Computed values

At the ωB97M-V//ωB97X-D3(BJ) level, the gas-phase dissociative electron attachment e⁻ + Ru(allyl)Br(CO) → Ru(allyl)Br⁻ + CO (remark: not checked against measurements; far from the other functionals) shows a thermochemical threshold energy at 0 K of -0.03 eV.

At the CCSD(T)//ωB97X-D3(BJ) level, the gas-phase dissociative ionization e⁻ + SiMe3(OMe) → SiMe2(OMe)⁺ + CH3 + 2 e⁻ (remark: not checked against measurements) shows a thermochemical threshold energy at 0 K of 9.97 eV.